First-principles data

gas-phase dissociative electron attachment e⁻ + SnH3(OiPr) → SnH3 + OiPr⁻ by ωB97M-V//ωB97X-D3(BJ) (remark: not checked against measurements) → thermochemical threshold energy at 0 K 1.57 eV
amorphous Al2O3 with 7.2 OH per nm², tricarbonyl(trimethylenemethane)ruthenium adsorbed on a full inhibitor layer of acetylacetone (enol) (bound by Hacac + OH* → C5H7O2* + H2O; 3.6 per nm²), less one molecule per cell,, 1.11 nm² cell, gas at 10 Pa by transition-state theory on rev-vdW-DF2//r2SCAN+rVV10 (remark: not checked against measurements; one patch of a glass that a learned potential made; the slab has a lower form; with estimated vibrations) → log10 of the equilibrium fractional coverage by the intact molecule, ignoring reactions (250 °C) -11.0
layer of (001)-oriented m-ZrO₂ with an amorphous SiO₂ underlayer, mean line of the regular O atoms inside the monoclinic ZrO2 in a stack by PBEsol on HSE06 geometries (remark: one small model of the interface) → standard deviation over atoms of the initial-state O 1s shift 0.19 eV
low-density a-InGaZnO₄ (ρ = 5.53 g/cm³), In atom (bonded to 4 O; to 5 O without the defect; 2.06 Å from the defect) at an O vacancy (charge 0; the missing O was bonded to 1 In, 1 Ga and 1 Zn; nearest metals Ga at 1.5 Å, Zn at 1.7 Å, In at 2.1 Å, Ga at 2.8 Å and Ga at 3.3 Å) by r²SCAN (remark: such values missed their lab check, which had only other elements; a learned potential made the glass) → quadrupole coupling C_Q of ¹¹⁵In 167 MHz, field-gradient asymmetry η 0.11
noncrystalline SiO₂ surface with 4.1 OH per 100 Å², etch step (*O)3SiCl + Cl2(g) → (*O)2SiCl2 + *OCl (Cl2 breaking the Si-O back bond), Si center with bond distances of 1.61, 1.63 and 1.64 Å to O and 2.01 Å to Cl before reaction, 1.64 Å bond cleaved, 1.45 nm² simulation cell by HSE06-D3(BJ)//r2SCAN+rVV10 with a CCSD(T) cluster correction (remark: r2SCAN+rVV10 missed its lab check on barriers; a lower path may exist; one patch of a glass that a learned potential made; one site of one small amorphous model; the surface is metastable, as it has a lower form) → activation barrier (from the adsorbed state) 3.56 eV, transition-state energy (relative to the separated reactants) 3.07 eV, reverse barrier 2.66 eV, overall barrier (largest rise from any state to a later one) 3.56 eV
clean ruthenium (0001) surface, reaction Hf(NMe2)4 → C8H23HfN4* + H* (by C-H scission; Hf(NMe2)4 = tetrakis(dimethylamido)hafnium) at a full inhibitor layer of 3-hexyne (bound by hexyne → C6H9* + ½ H2; 3.2 per nm²), lateral cell area 1.57 nm², under 10 Pa of gas by transition-state theory on optB88-vdW//r2SCAN+rVV10 (remark: not checked against measurements; a product has no bond to the surface, and might desorb; with estimated vibrations) → log10 of the reverse rate constant in s⁻¹ (250 °C) 6.1
α-gallium mononitride, interstitial Ir (Irᵢ), total magnetic moment 0 μB for q = +3 and 1 μB for q = +2, metastable configuration at q = +2 by r²SCAN (remark: one charge is never the lowest (negative U); this method missed its lab check) → transition level above valence band (+3/+2) 1.12 eV, transition level below conduction band (+3/+2) 1.24 eV
abstraction RuCl₄(g) + SiH₃(g) → RuCl₃(g) + SiH₃Cl(g) by PBE0-D3(BJ)//ωB97X-D3(BJ) (remark: the same calculation in ωB97M-V missed its lab check on transition metals' reaction enthalpies; a ground state's spin is unsure) → reaction enthalpy at 298 K -208.8 kJ/mol